DD-PBE0 on HSE06 geometries run on MgO, Ni substituting for Mg, charge -1, spin 1/2, about D2h symmetry, nucleus: Ni with 6 O at 2.15 to 2.26 Å, part of the defect and with the most spin finished: net spin within the atom's Voronoi cell = 0.956 electrons
r2SCAN meta-GGA run on sapphire (Al₂O₃), Y substituting for Al next to Zr substituting for Al, ground-state structure at each charge state q (remark: not checked against measurements) finished: defect relaxation volume in charge state +1 at EF = E_VBM = 23.7 Å^3, relaxation volume (charge state +1, electron reservoir at the CBM) = 31.7 Å^3, ∂E^f/∂ε_biax, (001) plane, tensile ε > 0, q = +1, EF = VBM = -667 meV/%, first derivative of the defect formation energy with respect to tensile strain, [100] uniaxial stress, q = +1, Fermi level pinned at the top of the valence band = -235 meV/%
r2SCAN meta-GGA run on MgZnO2 (Pmc21) with Ta on 6.25% of the Zn sites (1.3×10²¹ cm⁻³), ordered alloy, periodic array of neutral dopants, at the undoped r2SCAN lattice, site symmetry m, no spin-orbit coupling (remark: not checked against measurements; another form is close in energy, and other methods may prefer it; its carriers are neither clearly free nor bound; the conduction band edge is ill-defined) finished: energy of the lowest split conduction-band-edge level in the doped crystal relative to the undoped edge = -0.620 eV, spectral weight of the lowest level of the split conduction band edge = 57 %, conduction band edge shift ΔEc on doping (second-lowest split level) = 0.755 eV, fraction of conduction-band-edge spectral weight in the second lowest of the split levels = 37 %
r2SCAN meta-GGA run on amorphous indium gallium oxide with an atomic In:Ga ratio of 2:1, O atom (bonded to 4 In; 2.41 Å from the defect) at an O vacancy holding one H (charge +1; as H on metal; the missing O was bonded to 4 In; nearest metals In at 2.0 Å, In at 2.3 Å, In at 2.4 Å, In at 2.5 Å and In at 3.3 Å) (remark: not checked against measurements; a learned potential made the glass; includes a lasting rearrangement of the glass; without the cell's charged background, about 0.2 eV higher per unit of positive charge; with the core hole its sign may differ) finished: initial-state contribution to the O 1s binding energy shift from the average over O atoms in the defect-free film = -0.09 eV, defect-induced initial-state shift in the O 1s binding energy of the same atom = -0.21 eV
RPBE ΔSCF on r2SCAN+rVV10 geometries run on bare W(110), Si atom (bonded to 4 W of the surface) of reacted SiH2 (split into Si (on W) and 2 × H (on W)), coverage 0.88 per nm² (remark: its lab check passed, but had no case like this; other products may be lower) finished: Si 2p3/2 core-level binding energy relative to EF (calibrated against one experimental peak) = 98.24 eV
r2SCAN on r2SCAN+rVV10 geometries run on hydrogen-free a-SiOC containing 9 at.% carbon (Si₄₂C₁₀O₆₄ cell), reaction Si-O + CH3OH → Si-OCH3 + H-O of one molecule with one Si-O bond, site selected as typical, Si–O distance 1.66 Å, first shell of 3 O and 1 C for the attacked Si and 2 Si for the leaving O, Si–O–Si = 129° (remark: the same calculation in r2SCAN+rVV10 missed its lab check on reaction energies; the glass is a bond-switching model) finished: ΔrE relative to the infinitely separated molecule and glass, negative if exoergic = 1.02 eV
harmonic transition-state theory on optB88-vdW//rev-vdW-DF2 run on reaction Ti(N(CH3)2)2Cl2* + H* → Ti(N(CH3)2)Cl2* + HN(CH3)2* on Si/Ti-terminated Ti5Si3(0001) (remark: the same calculation in rev-vdW-DF2 missed its lab check on barriers; the program warned about an electronic state; the barrier may be far too high, as the path may not begin at the reactant's lowest pose) finished: log10 of the forward rate constant in site⁻¹ s⁻¹ at 200 °C and unit coverages = -8.2, log10 of the forward rate constant in site⁻¹ s⁻¹ at 300 °C and unit coverages = -4.3, log10 of the forward rate constant in site⁻¹ s⁻¹ at 400 °C and unit coverages = -1.6, log10 of the backward rate constant in site⁻¹ s⁻¹ at 300 °C and unit coverages = 1.6
r2SCAN+rVV10 run on H:Si(100)-2×1 with both atoms of every dimer singly terminated, reaction Si-H* + AlH3(NMe3) → Si-AlH2(NMe3)* + H2 (ligand exchange on a hydrogen-ended surface), A_cell = 1.18 nm² (remark: not checked against measurements) finished: E_act (adsorbed reactants → TS) = 1.16 eV, E(TS) − E(separated reactants) = 0.73 eV, back-reaction barrier from the surface-bound products = 1.23 eV
r2SCAN meta-GGA run on amorphous indium zinc oxide with an atomic In:Zn ratio of 1:5, Zn atom (bonded to 4 O; 3.08 Å from the defect) at interstitial H (charge -1; as H on metal; nearest metals Zn at 1.7 Å, Zn at 1.7 Å, Zn at 1.9 Å, Zn at 3.1 Å and Zn at 3.2 Å) (remark: not checked against measurements; a learned potential made the glass; usually not the lowest form at this charge; without the cell's charged background, about 0.2 eV higher per unit of positive charge; with the core hole its sign may differ) finished: initial-state contribution to the Zn 1s binding energy shift from the average over Zn atoms in the defect-free film = 0.01 eV, defect-induced initial-state shift in the Zn 1s binding energy of the same atom = 0.19 eV
r2SCAN+rVV10 run on a rearranged form of amorphous InGaZnO4 with OH, after adsorbing 5.2 HCl per nm², 1.16 nm² cell (remark: a rebuilt layer, which a real surface needn't reach; one patch of a glass that a learned potential made) finished: back-bond scission count per cell = 9
PBEsol + Kubo-Greenwood run on NiSi in Pnma, randomly placed Mo atoms on Ni sites, 6.2 per 100 lattice sites, or 12% of the Ni sites, atoms at rest, averaged over directions (remark: a cell changed shape, which a film might not allow) finished: residual resistivity ρ0 = 160 μΩ cm, residual resistivity per unit defect concentration = 26 μΩ cm per % of sites
DFT (PBEsol) run on low-cristobalite SiO₂(101) (single-silanol coverage: 4.9 nm⁻²), band of the O-H stretch of OH bonded to Ta (3 modes per cell) at the reacting site before the step Ta-O-H* + HfCl4 → Ta-O-HfCl3* + HCl (earlier: TaCl5 binds at O-H and loses Cl as HCl, then H2O replaces the grafted group's Cl with OH, releasing HCl (four times)), 1.6 nm² per periodic cell (remark: such values missed their lab check in r2SCAN+rVV10) finished: intensity-weighted harmonic frequency ΣI_iω_i/ΣI_i = 3716 cm⁻¹